Computed values

r2SCAN gives WO(P<sub>2</sub>O<sub>7</sub>) (P2<sub>1</sub>/c, no. 14) an atomization energy per atom with SOC of 5.61 eV/atom.

r2SCAN + SOC gives K<sub>2</sub>BaGeO<sub>4</sub> (I-4, no. 82) a spin-orbit-induced spin splitting in the valence band of 32 meV and a CB spin splitting of 0.00 meV.

r2SCAN gives Ca<sub>3</sub>Pd<sub>5</sub>Zn<sub>2</sub> (P4/mbm, no. 127) a reflectance (λ = 450 nm) of 57 %, a reflectance (λ = 550 nm) of 60 %, a reflectance (λ = 633 nm) of 58 % and a reflectance (λ = 650 nm) of 57 %.

r2SCAN+rVV10 predicts that cesium tantalum sulfide (CsTa2S4) (Pnnm) has a Fermi-level density of states g(E<sub>F</sub>) in the presence of SOC of 0.34 per eV per atom.

r2SCAN gives ScRu<sub>4</sub>Ga<sub>3</sub> (Pmmm, no. 47) a number of 4p electrons per gallium atom in filled states of 2.1 and a centre of gravity of the occupied Ga 4p states with respect to the Fermi energy of -3.57 eV.

r2SCAN+rVV10 gives Y<sub>6</sub>InSe<sub>3</sub> (P2<sub>1</sub>/m, no. 11) an E<sub>form</sub> of -1.3 eV/atom.

r2SCAN predicts that Ni<sub>3</sub>Zn<sub>3</sub>Ge (R-3m, no. 166) has a reflectance (λ = 450 nm) of 39 %, a reflectance (λ = 550 nm) of 59 %, a reflectance (λ = 633 nm) of 60 % and a reflectance (λ = 650 nm) of 61 %.

r2SCAN+U gives CeP<sub>5</sub>O<sub>14</sub> (Pmna, no. 53) a P–O nearest-neighbor distance of 1.46 angstrom and a Ce–O nearest-neighbor distance of 2.44 angstrom.

r2SCAN gives Cu5GaSi (Cmcm) a N_3d(E<sub>F</sub>) of Cu in states/(eV·Cu atom) of 0.088, a N_4s(E<sub>F</sub>) of Ga in states/(eV·Ga atom) of 0.051, a N_4p(E<sub>F</sub>) of Ga in states/(eV·Ga atom) of 0.45 and a N_3p(E<sub>F</sub>) of Si in states/(eV·Si atom) of 0.30.

r2SCAN+rVV10 predicts that ZnAl<sub>2</sub>Br<sub>8</sub> (C2/m, no. 12) has an energy separation ΔE to the next valence band of 0.01 eV.

r2SCAN+U shifted to the HSE06 gap predicts that SrFe2F6 (C2/m) has a refractive index for 589 nm light polarised at an angle of 8° to the a-axis of 1.46, a refractive index at 589 nm for light polarized at 46° to b of 1.48 and a refractive index at 589 nm for light polarized at 44° to b of 1.48.

r2SCAN+rVV10 gives FrScPuSe5 (Cmcm) a largest magnetic moment from the spin density integrated over an atomic sphere of 4.19 μB.

r2SCAN+U gives FeWO<sub>4</sub> (Cmmm, no. 65) an average QTAIM atomic volume of Fe of 7.6 Å^3, an average QTAIM atomic volume of W of 9.7 Å^3 and an average QTAIM atomic volume of O of 12.1 Å^3.

r2SCAN gives CuAlSi (F-43m, no. 216) a free-carrier plasma energy without interband screening of 5.75 eV, a lowest bulk plasmon energy of 17.20 eV, a solar absorptivity of the opaque material of 45 %, a light transmittance τ<sub>v</sub> of a 10 nm layer of 21 % and an average interband ε₂ between 800 and 2500 nm of 11.

r2SCAN gives Hf<sub>2</sub>TiPd<sub>4</sub>As<sub>4</sub> (Pm, no. 6) a number of 5d electrons per hafnium atom in filled states of 3.1, a centre of gravity of the occupied Hf 5d states with respect to the Fermi energy of -3.27 eV, a number of 3d electrons per titanium atom in filled states of 2.8, a centre of gravity of the occupied Ti 3d states with respect to the Fermi energy of -2.26 eV, a number of 4d electrons per palladium atom in filled states of 9.2 and a centre of gravity of the occupied Pd 4d states with respect to the Fermi energy of -3.78 eV.

r2SCAN gives Y<sub>3</sub>Ga<sub>3</sub>Al<sub>2</sub>O<sub>12</sub> (Ia-3d, no. 230) an elastic modulus c<sub>11</sub> of 306 GPa, an elastic modulus c<sub>12</sub> of 117 GPa and an elastic modulus c<sub>44</sub> of 106 GPa.